wolframite-type MgMoO4, Hf at the Mo position, substituted fraction x = 1/4; DFT (r2SCAN); total spin magnetic moment of the cell: 2 Bohr magnetons; largest single-site spin moment (m_max): 0.719 Bohr magnetons
Cd1 P2 Pb1 (space group I-42d); DFT (r2SCAN); computed energy band gap: 0.00 eV
Bi1 Se2 Ti1 (space group P-6m2); SevenNet-l3i5 (machine-learned potential); lowest optical phonon frequency at Γ (imaginary shown as negative): 21.05 cm⁻¹
As2 Hf1 Ni1, thin (100)-oriented layer, with a thickness of about 10 Å, orientation given in the ordered crystal's own axes; HSEsol; DOS within ~0.2 eV of E_F: 0.376 states/eV per atom
Bi1 Ga1 Sr4 (space group C2/c); HSE12; computed energy band gap: 0.00 eV
Ru6CoCuAl8 (space group P4/mmm); DFT (PBEsol) (remark: doubtful); DOS within ~0.4 eV of E_F: 0.604 states/eV per atom
SrMgZn2Si2 (space group P-3m1), (11-20) surface, 8.4 Å film; DFT (r2SCAN); WF: 3.35 eV
beta-LiSn, (001) surface, 4.3 Å slab; hybrid DFT (HSE06) (remark: doubtful: it includes the strain energy of another functional's geometry); E_surf: 0.51 J/m²
Co1 Hf3 Si3 (space group C2/m); DFT (PBEsol); E_f: -0.92 eV/atom
Ti2Mo2S5Se3 (space group P3m1), neutral S vacancy (site 4 of 5), 36-atom cell; optPBE-vdW; DOS within ~0.4 eV of E_F: 0.396 states/eV per atom
Ca2 Cu4 Ge3 Zn1 (space group P-4m2), neutral C interstitial, pure-element reservoirs, 30-atom supercell; hybrid DFT (HSE06) (remark: doubtful: it includes the strain energy of another functional's geometry); defect formation energy: 3.21 eV
Mg1 O2 Sn1 (space group Aem2); HISS; computed max. energy gap near E_F: 2.648 eV; computed energy of the lowest unoccupied state relative to the highest occupied state: 2.648 eV